Computed values

1. cluster of 4 tungsten atoms on a silanized, (101)-oriented α-cristobalite SiO2 substrate with 2.4 trimethylsilyloxy and 2.4 OH groups per square nanometre, lowest-energy structure found, unreacted with the surface: rev-vdW-DF2 (remark: the same calculation in r2SCAN+rVV10 missed its lab check; may include a change of the surface itself; an atom lies within the surface; rests on an intact structure that is metastable against reacting with the surface) per-atom dissociation energy of the supported cluster into isolated adatoms 4.06 eV, ΔE for detaching one adatom to infinite separation on the surface 5.62 eV, E_f/atom, referenced to the bulk metal 4.19 eV, binding energy per atom relative to free atoms (positive = bound) 4.55 eV, dissociation energy into adsorbed 2-atom and 2-atom clusters 5.27 eV
2. one Ir interstitial in porous carbon-doped oxide (SiCOH) with a methyl-to-Si ratio of 2/3, total charge +2, E_F halfway between the band edges, sample mean over cells with the metal at each cell's lowest-energy site: r2SCAN (remark: not checked against measurements; the glass is a bond-switching model) solution energy with respect to elemental bulk Ir 8.17 eV, solution energy relative to a free iridium atom 1.06 eV
3. cubic Sc2O3 (Ia-3, no. 206), Co_i, ground-state configuration along the migration path: PBEsol (remark: not checked against measurements) ΔV_rel (q = +1, E_F = E_V) 5.8 Å^3, ΔV_rel (q = +1, E_F = E_C) 6.8 Å^3
4. O vacancy close to the SiO2/GaN interface for the two polar orientations of GaN, 1.1 Å into the amorphous SiO2 from interface 2, the N face, (000-1), of GaN against SiO2, total charge 0, reaction: Si-Si + HF → Si-F + H-Si: HSE06 + transition-state theory with a kT/h prefactor (remark: one path at one site in one model; more than one step, with one saddle converged; not checked against measurements) log10 k_f (k_f in s⁻¹, ZPE-corrected) at 125 °C -11.0, log10 k_f (k_f in s⁻¹, ZPE-corrected) at 400 °C -1.0, log10 of the reverse-reaction rate per second with zero-point vibrational energy correction, 125 °C -9.4, log10 of the reverse-reaction rate per second with zero-point vibrational energy correction, 400 °C -0.1
5. dissociation of MoCl5* into MoCl4* and Cl* on the Si-terminated (112) surface of tetragonal MoSi2 precovered with 4.8 Cl atoms/nm², 1.24 nm² of surface per periodic cell: harmonic transition-state theory on optB88-vdW//rev-vdW-DF2 (remark: the same calculation in rev-vdW-DF2 missed its lab check on clean surfaces' barriers; the surface itself rearranges; the layer rearranges into a higher form than its reference, and a lower one may exist; may be too fast, as any rise to the separated fragments isn't counted) decadic logarithm of the reactive sticking coefficient at 300 °C in the absence of blocking by the layer -0.1
6. GaN, nearest-neighbor Zn_Ga–S_N pair, charge 0, Cs symmetry, local vibrational mode: the highest of 3, mainly a stretch of Ga-S, in a phonon gap: r2SCAN (remark: its lab check passed, but had no case like this) harmonic isotope shift for ³²S → ³⁴S at the S atom of the defect -9.3 cm-1
7. SiO2/Si0.5Ge0.5(001) interface with the Si0.5Ge0.5 strained to Si, Si dangling bond (backed by two Si and one Ge, a centre of the Pb family) near the interface, 0.9 Å into the Si0.5Ge0.5 from interface 1, total charge 0, reaction: Si-H + HF → Si-F + H2: HSE06 (remark: one path at one site in one model; the products have a lower arrangement; not checked against measurements) reverse activation energy 1.95 eV, reaction energy, ΔE -0.34 eV
8. AlN, nearest-neighbor Ga_Al–C_N pair, ground-state structure at each charge state q: HSE06 (remark: it may have changed its form; not checked against measurements) ε(+1/0) − E_VBM at -2% biaxial (001) strain 0.960 eV
9. hydroxylated m-HfO2(-111) with 2.3 terminal and 2.3 bridging OH groups per nm², band of the Al-O stretch of O bonded to Al and two Hf (mixed with the skeletal bend at Hf bonded to six O; one mode per cell) at the reacting site after the step O-H* + AlEt3 → O-AlEt2* + C2H6, cell covering 1.3 square nanometres: PBEsol (remark: not checked against measurements; the product may have lower forms) IR intensity per cell from the dynamic dipole normal to the surface 96 km/mol
10. H_i defect in amorphous In-Ga-Zn oxide, cation ratio In:Ga:Zn = 10:1:1, realization no. 6 of the 177-atom cell: DD-PBE0 + transition-state theory with r2SCAN prefactors (remark: a learned potential made the glass; the activation energy is too high, to judge by measurements) base-10 logarithm of the diffusivity prefactor D_0 in cm²/s in the +1 charge state, 100–400 °C -1.6
11. reaction Ni(acac)2(g) + 16 H2O(g) → Ni(s) + 10 CO2(g) + 23 H2(g), acac: acetylacetonate: r2SCAN+rVV10//rev-vdW-DF2 (remark: this method missed its lab check, putting depositions too far uphill) reaction energy (electronic) 10.83 eV, free energy of reaction, ΔG_r, at 200 °C and a partial pressure of 1 bar for each gas -1.84 eV, free energy of reaction, ΔG_r, at 300 °C and a partial pressure of 1 bar for each gas -3.60 eV, free energy of reaction, ΔG_r, at 400 °C and a partial pressure of 1 bar for each gas -5.43 eV
12. HfF4 (100) surface, reaction Hf(OiPr)* + F* + iPrOH(g) → Hf(OiPr)2* + HF(g) at a top Hf atom (originally bonded to 6 F), simulation cell with a 1.52 nm² cross-section parallel to the surface: rev-vdW-DF2//r2SCAN+rVV10 (remark: not checked against measurements; a state may be metastable) reaction energy of ligand uptake 0.13 eV
13. HfN (Fm-3m, no. 225), under [110] uniaxial tensile stress: r2SCAN E_strain at tensile strain ε = 1% 1.4 meV/atom, E_strain at tensile strain ε = 2.5% 8.4 meV/atom, E_strain at tensile strain ε = 5% 31.7 meV/atom, E_strain at tensile strain ε = 7.5% 68.1 meV/atom, E_strain at tensile strain ε = 10% 115.5 meV/atom, E_strain at tensile strain ε = 12.5% 172.0 meV/atom
14. [MoO(C4H4O6)(OH)(H2O)2](aq), distorted octahedral, doublet, ligand bound by 1 alcohol O and 1 carboxyl O, protonated at alcohol O and carboxyl O; ligand, in any protonation state: L-tartrate: B3LYP-D4/C-PCM with no outer waters interatomic distance between Mo and the ligand's alcohol O 1.976 angstrom, d(Mo–O_carboxyl) 2.024 angstrom, molybdenum–oxo bond distance 1.685 angstrom, Mo–OH distance 1.952 angstrom, distance from Mo to the nearest coordinated water oxygen 2.193 angstrom, longest Mo–water bond distance 2.318 angstrom
15. gas-phase reaction BI2CH3 + HI → BI3 + CH4: ωB97M-V//ωB97X-D3(BJ) Eckart tunneling coefficient of the highest-lying transition state at 100 °C 1.7, Eckart tunneling coefficient of the highest-lying transition state at 200 °C 1.4, Eckart tunneling coefficient of the highest-lying transition state at 300 °C 1.2, Eckart tunneling coefficient of the highest-lying transition state at 400 °C 1.2
16. Bi diffusion within the Σ5 symmetric tilt grain boundary with (210) boundary plane and [001] tilt axis in fcc Cu: PBEsol (remark: the same calculation in r2SCAN missed its lab check) E_m(Bi_Cu–V_Cu) along [001] 1.78 eV, E_m(Bi_Cu–V_Cu) along [1-20] 2.00 eV